Calculated properties

[HSE06] 4H-SiC [P6_3mc], chromium-for-carbon substitution (CrC), 4H polytype, quasi-cubic (k) C site, neutral, 2 unpaired electrons, Cr relaxed off the site, like an interstitial beside a vacancy (remark: from a small supercell, whose images affect the defect strongly): interatomic distance from Cr to each of its 3 nearest Si among the neighbours of Cr and of its original site = 2.13 Å, Cr–Si stretching force constant for the 3 nearest Si atoms among the neighbors of Cr and of its initial site = 15.7 eV/Å², closest Cr···C contact distance among C atoms adjacent to Cr or to its site before relaxation = 2.24 Å, Cr–C stretching force constant for the nearest C among the neighbors of Cr and of its initial site = 5.0 eV/Å², d(Cr–C) for the 2nd–3rd closest C neighboring Cr or its starting site = 2.29 Å, k_stretch(Cr–C) for the 2nd–3rd nearest C neighbouring Cr or its starting site = 3.4 eV/Å²